Calculated properties

## trigonal Sn3V2S2Se8 (P3m1, #156)
PBE+D3(BJ) results
total magnetic moment per atom: 0.15 μB per atom

## SeS2 (C2), at 1 GPa
PBE+D3(BJ) results
length of lattice vector a: 6.933 Å
b-axis lattice constant: 4.137 Å
c lattice constant: 9.328 Å
crystallographic density D_x: 3.553 g cm⁻³
nearest-neighbor distance averaged over all atoms: 2.142 Å
shortest Se–X distance (X in the first shell): 2.282 Å

## W5Ge3 (P63/mcm)
DFT-PBEsol results
average DOS within approximately ±0.4 eV of the Fermi level: 0.692 states/eV per atom
G_VRH: 86.29 GPa
Young's modulus (Voigt–Reuss–Hill average): 232.5 GPa
elastic modulus C11: 392.8 GPa
elastic modulus C12: 224.2 GPa
elastic modulus C13: 157.2 GPa

## orthorhombic FeGeSi (Cmmm, #65), -1% (001) biaxial strain
DFT-PBEsol results
largest Fe–ligand distance in the first coordination shell: 2.522 Å
ε_⊥ (normal to the (001) plane): 0.583 %

## PbSnCl4, sheet
SCAN results
computed smallest direct gap: 3.202 eV

## trigonal ordered In0.5Al0.5N (P3m1, #156)
optB88-vdW results
lowest Γ-point phonon frequency excluding acoustic modes (imaginary reported as negative): 139.0 cm-1

## monoclinic CuScI3Br (Cm, #8)
optB88-vdW results
remark: doubtful
effective mass of electrons: 1.04 m_e

## triclinic Li4GeO4 (lithium orthogermanate) (P-1, #2), +2% (001) biaxial strain
DFT-PBEsol results
length of lattice vector a: 5.237 Å
b-axis lattice constant: 5.265 Å
c lattice constant: 7.542 Å
crystallographic density D_x: 3.007 g cm⁻³
nearest-neighbor distance averaged over all atoms: 1.857 Å
shortest Ge–X distance (X in the first shell): 1.752 Å